Calculated properties

- clean RuAl(110) slab, surface Ru atom (bonded to 6 Al and 4 Ru, and to 2 C of the adsorbate; 0.2 Å above the adsorbate-free surface's top heavy atom) beside intact adsorbed W(CO)6, coverage 1.00 per nm²: PBEsol ΔSCF on r²SCAN+rVV10 geometries (remark: its lab check passed, but had no case like this; at best metastable, as a reacted form is lower) E_B(Ru 3d5/2) − E_B(substrate Ru 3d5/2) 0.56 eV